First-principles data

Crystal, System, Functional, Remark, Result
gas-phase reaction MnCp(CO)2(NCMe) → MnCp(CO)(NCMe) + CO, NCMe: acetonitrile, ωB97M(2)//PBE0-D3(BJ), this method missed its lab check; far from the other functionals, bond dissociation enthalpy at 298 K 266.4 kJ/mol
gas-phase reaction Ni(CO)3(OH2) → Ni(CO)2(OH2) + CO, -, r2SCAN-D4//PBE0-D3(BJ), this method missed its lab check, bond dissociation enthalpy at 298 K 133.5 kJ/mol
gas-phase reaction Sn(NMe2)(OiPr)3 → Sn(NMe2)(OiPr)2 + OiPr, -, CCSD(T)//PBE0-D3(BJ), not checked against measurements; the program warned about an electronic state, bond dissociation enthalpy at 298 K 379.8 kJ/mol
gas-phase reaction Ti(OEt)4 → Ti(OEt)3 + OEt, -, ωB97M(2)//PBE0-D3(BJ), not checked against measurements, bond dissociation enthalpy at 298 K 396.0 kJ/mol
the gas-phase reaction WCl5(OiPr) → WCl4(OiPr) + Cl, -, ωB97M(2)//PBE0-D3(BJ), -, bond dissociation enthalpy at 298 K 225.3 kJ/mol
the gas-phase reaction ZnH(iBu) → ZnH + iBu, -, CCSD(T)//PBE0-D3(BJ), the same calculation in ωB97M-V missed its lab check, bond dissociation enthalpy at 298 K 311.2 kJ/mol
gas-phase reaction ZnH(OMe) → Zn(OMe) + H, -, PBE0-D3(BJ), -, bond dissociation enthalpy at 298 K 323.3 kJ/mol; reaction entropy at 298 K and 1 bar 114 J/(mol K)
gas-phase reaction ZnMe(StBu) → ZnMe + StBu, -, PBE0-D3(BJ), not checked against measurements, bond dissociation enthalpy at 298 K 328.9 kJ/mol; reaction entropy at 298 K and 1 bar 149 J/(mol K)
gas-phase reaction Al(tBu)3 → Al(tBu)2 + tBu, -, r2SCAN-D4//PBE0-D3(BJ), not checked against measurements, bond dissociation enthalpy at 298 K 239.3 kJ/mol
the gas-phase reaction PbI4 → PbI3 + I, -, r2SCAN-D4//PBE0-D3(BJ), -, bond dissociation enthalpy at 298 K 135.5 kJ/mol
gas-phase reaction InHBr2 → InBr2 + H, -, ωB97M-V//PBE0-D3(BJ), not checked against measurements, bond dissociation enthalpy at 298 K 279.5 kJ/mol; Gibbs energy of reaction at 298 K and 1 bar 245 kJ/mol; Gibbs energy of reaction at 500 K and 1 bar 222 kJ/mol; Gibbs energy of reaction at 700 K and 1 bar 198 kJ/mol
gas-phase reaction MoO2Cl2(SMe2) → MoO2Cl2 + Me2S, -, ωB97M-V//PBE0-D3(BJ), this method missed its lab check, bond dissociation enthalpy at 298 K 53.5 kJ/mol; Gibbs energy of reaction at 298 K and 1 bar 5 kJ/mol; Gibbs energy of reaction at 500 K and 1 bar -29 kJ/mol; Gibbs energy of reaction at 700 K and 1 bar -62 kJ/mol
gas-phase reaction Zr(SiCl3)Cl3 → ZrCl3 + SiCl3, -, r2SCAN-D4//PBE0-D3(BJ), not checked against measurements, bond dissociation enthalpy at 298 K 221.9 kJ/mol
gas-phase reaction Ti(CH2SiMe3)Cl3 → TiCl3 + CH2SiMe3, -, PBE0-D3(BJ), -, bond dissociation enthalpy at 298 K 228.6 kJ/mol; reaction entropy at 298 K and 1 bar 196 J/(mol K)
gas-phase reaction AlBr3(thf) → AlBr3 + THF, thf: tetrahydrofuran, ωB97M(2)//PBE0-D3(BJ), this method missed its lab check, bond dissociation enthalpy at 298 K 150.6 kJ/mol
the gas-phase reaction Pd(EtCp)2 → Pd(EtCp) + EtCp, -, ωB97M(2)//PBE0-D3(BJ), not checked against measurements; a ground state's spin is unsure, bond dissociation enthalpy at 298 K 266.1 kJ/mol
gas-phase reaction Ga(EtCp) → Ga + EtCp, -, CCSD(T)//PBE0-D3(BJ), not checked against measurements, bond dissociation enthalpy at 298 K 347.6 kJ/mol
gas-phase reaction ScCl3(OMe2) → ScCl3 + Me2O, -, PBE0-D3(BJ), not checked against measurements, bond dissociation enthalpy at 298 K 138.6 kJ/mol; reaction entropy at 298 K and 1 bar 144 J/(mol K)
the gas-phase reaction SeHBr → SeH + Br, -, ωB97M-V//PBE0-D3(BJ) in PySCF, -, bond dissociation enthalpy at 298 K 199.6 kJ/mol
gas-phase reaction CoCl2(tmeda) → CoCl2 + tmeda, tmeda: tetramethylethylenediamine, r2SCAN-D4//PBE0-D3(BJ), not checked against measurements, bond dissociation enthalpy at 298 K 209.6 kJ/mol
gas-phase reaction VCl3(SMe) → VCl3 + SMe, -, r2SCAN-D4//PBE0-D3(BJ), not checked against measurements, bond dissociation enthalpy at 298 K 252.6 kJ/mol
the gas-phase reaction HfCl3(OH) → HfCl2(OH) + Cl, -, r2SCAN-D4//PBE0-D3(BJ), not checked against measurements, bond dissociation enthalpy at 298 K 508.0 kJ/mol
gas-phase reaction Mo(NEtMe)5 → Mo(NEtMe)4 + NEtMe, -, ωB97M(2)//PBE0-D3(BJ), not checked against measurements, bond dissociation enthalpy at 298 K 131.1 kJ/mol
gas-phase reaction Mn(guan)2 → Mn(guan) + guan, "guan: N,N'-diisopropyl-2-dimethylamidoguanidinato", PBE0-D3(BJ), not checked against measurements, bond dissociation enthalpy at 298 K 375.0 kJ/mol; reaction entropy at 298 K and 1 bar 226 J/(mol K)